Simulation summary

Ni$_{7}$Rh$_{3}$ (C2/m) by r2SCAN → degree of elongation of the equilibrium particle shape 1.008, equilibrium morphology flatness 1, Wulff-averaged surface energy 2.11 J m⁻², 5 nm particle formation energy 0.216 eV/atom, Wadell sphericity of the Wulff polyhedron 0.92
ZrGe$_{3}$ (Cmcm) by r2SCAN+rVV10 → degree of elongation of the equilibrium particle shape 1.02, equilibrium morphology flatness 1.12, fractional area of the dominant set of symmetry-equivalent faces on the Wulff polyhedron 44 %, Wulff-averaged surface energy 1.185 J m⁻², 5 nm particle formation energy -0.235 eV/atom, Wadell sphericity of the Wulff polyhedron 0.94
La$_{2}$GaGe$_{2}$ (C2/m) by r2SCAN+rVV10 → degree of elongation of the equilibrium particle shape 1.05, equilibrium morphology flatness 1.04, fractional area of the dominant set of symmetry-equivalent faces on the Wulff polyhedron 27 %, Wulff-averaged surface energy 1.02 J m⁻², 5 nm particle formation energy -0.683 eV/atom, Wadell sphericity of the Wulff polyhedron 0.92
In$_{3}$Se$_{4}$ (R$\bar{3}$m) by r2SCAN+rVV10 → degree of elongation of the equilibrium particle shape 1, equilibrium morphology flatness 3.028, fractional area of the dominant set of symmetry-equivalent faces on the Wulff polyhedron 61 %, Wulff-averaged surface energy 0.28 J m⁻², 5 nm particle formation energy -0.586 eV/atom, Wadell sphericity of the Wulff polyhedron 0.73
Na$_{2}$CuAs (Cmcm) by r2SCAN+rVV10 → degree of elongation of the equilibrium particle shape 1.48, equilibrium morphology flatness 1.23, fractional area of the dominant set of symmetry-equivalent faces on the Wulff polyhedron 36 %, Wulff-averaged surface energy 0.67 J m⁻², 5 nm particle formation energy -0.344 eV/atom, Wadell sphericity of the Wulff polyhedron 0.89
SnO (Cmce) by optB86b-vdW → degree of elongation of the equilibrium particle shape 1.03, equilibrium morphology flatness 1.55, fractional area of the dominant set of symmetry-equivalent faces on the Wulff polyhedron 38 %, Wulff-averaged surface energy 0.29 J m⁻², 5 nm particle formation energy -1.247 eV/atom, Wadell sphericity of the Wulff polyhedron 0.87
Sc$_{8}$C$_{3}$N (R$\bar{3}$m) by r2SCAN → degree of elongation of the equilibrium particle shape 1, equilibrium morphology flatness 1.177, Wulff-averaged surface energy 1.25 J m⁻², 5 nm particle formation energy -0.609 eV/atom
ScZr$_{7}$ (Immm) by r2SCAN → degree of elongation of the equilibrium particle shape 1.01, equilibrium morphology flatness 1.03, fractional area of the dominant set of symmetry-equivalent faces on the Wulff polyhedron 23.8 %, Wulff-averaged surface energy 1.75 J m⁻², 5 nm particle formation energy 0.325 eV/atom, Wadell sphericity of the Wulff polyhedron 0.96
Zr2IrCu (Pmc21) by r2SCAN → degree of elongation of the equilibrium particle shape 1.04, equilibrium morphology flatness 1.08, fractional area of the dominant set of symmetry-equivalent faces on the Wulff polyhedron 21 %, Wulff-averaged surface energy 1.877 J m⁻², 5 nm particle formation energy -0.334 eV/atom, Wadell sphericity of the Wulff polyhedron 0.96
K$_{2}$P$_{2}$S$_{6}$ (Immm) by r2SCAN+rVV10 → degree of elongation of the equilibrium particle shape 1.38, equilibrium morphology flatness 1.152, fractional area of the dominant set of symmetry-equivalent faces on the Wulff polyhedron 50 %, Wulff-averaged surface energy 0.18 J m⁻², 5 nm particle formation energy -0.756 eV/atom, Wadell sphericity of the Wulff polyhedron 0.85
Ti$_{5}$Ga$_{2}$C$_{3}$ (R$\bar{3}$m) by r2SCAN → degree of elongation of the equilibrium particle shape 1.13, equilibrium morphology flatness 1, fractional area of the dominant set of symmetry-equivalent faces on the Wulff polyhedron 42 %, Wulff-averaged surface energy 2.173 J m⁻², 5 nm particle formation energy -0.664 eV/atom, Wadell sphericity of the Wulff polyhedron 0.91
Ho$_{4}$CdS$_{2}$ (Cmcm) by r2SCAN → degree of elongation of the equilibrium particle shape 1.12, equilibrium morphology flatness 1.04, fractional area of the dominant set of symmetry-equivalent faces on the Wulff polyhedron 51 %, Wulff-averaged surface energy 1.01 J m⁻², 5 nm particle formation energy -1.227 eV/atom, Wadell sphericity of the Wulff polyhedron 0.90
defect chalcopyrite HgGa$_{2}$Se$_{4}$ by r2SCAN+rVV10 → degree of elongation of the equilibrium particle shape 1.06, equilibrium morphology flatness 1, fractional area of the dominant set of symmetry-equivalent faces on the Wulff polyhedron 48 %, Wulff-averaged surface energy 0.56 J m⁻², 5 nm particle formation energy -0.483 eV/atom, Wadell sphericity of the Wulff polyhedron 0.95
Pb$_{2}$O$_{3}$ (P2$_{1}$/c) by r2SCAN → degree of elongation of the equilibrium particle shape 1.34, equilibrium morphology flatness 1.12, fractional area of the dominant set of symmetry-equivalent faces on the Wulff polyhedron 35 %, Wulff-averaged surface energy 0.522 J m⁻², 5 nm particle formation energy -1.027 eV/atom, Wadell sphericity of the Wulff polyhedron 0.88
Nd$_{4}$RuAl (F$\bar{4}$3m) by r2SCAN+rVV10 → degree of elongation of the equilibrium particle shape 1, equilibrium morphology flatness 1, Wulff-averaged surface energy 1.22 J m⁻², 5 nm particle formation energy -0.041 eV/atom, Wadell sphericity of the Wulff polyhedron 0.98, area fraction of {100} facets in the Wulff shape 6 %
zincblende ZnS by r2SCAN+rVV10 → degree of elongation of the equilibrium particle shape 1, equilibrium morphology flatness 1, fractional area of the dominant set of symmetry-equivalent faces on the Wulff polyhedron 99 %, Wulff-averaged surface energy 0.695 J m⁻², 5 nm particle formation energy -0.862 eV/atom, Wadell sphericity of the Wulff polyhedron 0.91
ZrBe2 (P6/mmm) by r2SCAN → degree of elongation of the equilibrium particle shape 1, equilibrium morphology flatness 1.26, Wulff-averaged surface energy 1.94 J m⁻², 5 nm particle formation energy 0.032 eV/atom, Wadell sphericity of the Wulff polyhedron 0.91, area fraction of {0001} facets in the Wulff shape 1.3 %
Sc$_{5}$Ni$_{2}$Ga$_{5}$ (C2/m) by r2SCAN → degree of elongation of the equilibrium particle shape 1.1, equilibrium morphology flatness 1.1, fractional area of the dominant set of symmetry-equivalent faces on the Wulff polyhedron 29 %, Wulff-averaged surface energy 1.448 J m⁻², 5 nm particle formation energy -0.455 eV/atom, Wadell sphericity of the Wulff polyhedron 0.95
Zr$_{5}$Ge$_{3}$ (P6$_{3}$/mcm) by r2SCAN+rVV10 → degree of elongation of the equilibrium particle shape 1, equilibrium morphology flatness 1.1, fractional area of the dominant set of symmetry-equivalent faces on the Wulff polyhedron 36 %, Wulff-averaged surface energy 2.071 J m⁻², 5 nm particle formation energy -0.580 eV/atom, Wadell sphericity of the Wulff polyhedron 0.96
Hf$_{5}$Sn$_{3}$ (P6$_{3}$/mcm) by r2SCAN → degree of elongation of the equilibrium particle shape 1, equilibrium morphology flatness 1.04, fractional area of the dominant set of symmetry-equivalent faces on the Wulff polyhedron 34.5 %, Wulff-averaged surface energy 1.62 J m⁻², 5 nm particle formation energy -0.160 eV/atom, Wadell sphericity of the Wulff polyhedron 0.97
Hg$_{2}$CdTe$_{2}$Se (Cmc2$_{1}$) by r2SCAN+rVV10 → degree of elongation of the equilibrium particle shape 1.49, equilibrium morphology flatness 1.14, fractional area of the dominant set of symmetry-equivalent faces on the Wulff polyhedron 40 %, Wulff-averaged surface energy 0.29 J m⁻², 5 nm particle formation energy -0.233 eV/atom, Wadell sphericity of the Wulff polyhedron 0.90
LaThN2 (R-3m) by r2SCAN → degree of elongation of the equilibrium particle shape 1, equilibrium morphology flatness 1.01, Wulff-averaged surface energy 1.009 J m⁻², 5 nm particle formation energy -1.538 eV/atom
BaAg6Sn2 (P4/mmm) by r2SCAN+rVV10 → degree of elongation of the equilibrium particle shape 1, equilibrium morphology flatness 1.151, fractional area of the dominant set of symmetry-equivalent faces on the Wulff polyhedron 28 %, Wulff-averaged surface energy 0.96 J m⁻², 5 nm particle formation energy -0.038 eV/atom, Wadell sphericity of the Wulff polyhedron 0.96
Nb$_{2}$InC MAX phase (P6$_{3}$/mmc) by r2SCAN → degree of elongation of the equilibrium particle shape 1.1, equilibrium morphology flatness 1, fractional area of the dominant set of symmetry-equivalent faces on the Wulff polyhedron 43 %, Wulff-averaged surface energy 1.94 J m⁻², 5 nm particle formation energy -0.277 eV/atom, Wadell sphericity of the Wulff polyhedron 0.93